formula, symmetry, functional, remark, result
tetragonal CrGa2Ni2, No. 129, r2SCAN, -, net magnetization 0.1 μB/atom
rhombohedral La4O5, No. 166, r2SCAN, -, crystallographic density D_x 6.14 g/cm³; decomposition energy ΔE_d (compound minus competing phases) 74 meV per atom; cohesive energy of the solid 6.66 eV per atom
orthorhombic Ba2F7Mn, No. 71, r2SCAN+U, -, net magnetization 0.0 μB/atom
MnFeSc2O6, P31m, r2SCAN+U, -, net magnetization after relaxing the spin orientations 0.00 T; net magnetization per magnetic atom after relaxation of the spin directions 0.00 μB
tetragonal CoHMn3, No. 123, r2SCAN, -, volume 11 Å^3/atom
MnFeRuO6, Pmn21, r2SCAN+U, -, shear elastic modulus 92 GPa; Young's modulus 239 GPa
tetragonal GaLiSe4Zn2, No. 121, r2SCAN+rVV10, -, ΔE_f -0.9 eV per atom
tetragonal Fe4Pd, No. 139, r2SCAN, the magnetic order is undecided, max. atomic moment 3.15 μB; magnetization 0.00 T; absolute value of the spin polarization at E_F 0.00 %; energy advantage of parallel spin alignment over the best alternative arrangement -2 meV per magnetic atom